Q: What does sX-LDA give for a (11-20) slab of TlBr [#194] (film thickness 11.2 Å) (remark: doubtful: it includes the strain energy of another functional's geometry)?
A: The surface energy is 0.2 J/m².

Q: What does HSE06+D3(BJ) give for Ag2Au2AsP3O8 [#6]?
A: The calculated band gap is 0.4 eV.